## NiCp2 adsorbed on bare Rh(111), coverage 1.01 per nm², intact
r2SCAN+rVV10 results
remark: partly dissociated, with a bond stretched by over 18%
shortest bond from adsorbate H to surface Rh: 1.99 Å
largest change in Ni-C bond length on adsorption: 2.304 Å
largest change in C-H bond length on adsorption: 0.047 Å

## atomic H adsorbed on Al/Rh-terminated RhAl(110) precovered with 13.8 H per nm², 1.01 nm² cell
rev-vdW-DF2 results
shortest bond from adsorbate H to surface Rh: 1.64 Å